A neutral Au-on-Ni antisite (next to 1 Au, 3 Cu, 6 Ni and 4 Sn) in Ni4AuCuSn2 intermetallic (space group #166) (32-atom supercell, referenced to the pure elements) was studied in r²SCAN+rVV10, where its E_f equals 0.76 eV.